Computed values

crystal  symmetry  method  mass density [g/cm³]  mean NN distance [angstrom]  lattice parameter along the a axis [angstrom]  unit-cell parameter c [angstrom]  mean bond length between the Ca site and its 6 nearest neighbours [angstrom]
CaSnSe2  R-3m  PBEsol  5.006  2.958  4.184  20.79  2.942